Calculated properties

Within r2SCAN+rVV10, the reaction H2 → H* + H* (dissociative adsorption) on bare (110) face of rutile TiO<sub>2</sub> (1.15 nm² cell) (remark: sensitive to the slab's thickness) is found to have a d(H–O) at the TS (bond formed) of 1.23 Å, a d(H–Ti) at the TS (bond formed) of 1.91 Å, a R(H-H) in the transition-state geometry, bond broken of 1.01 Å and a lower bound on the imaginary frequency of the transition state of 1000 cm⁻¹.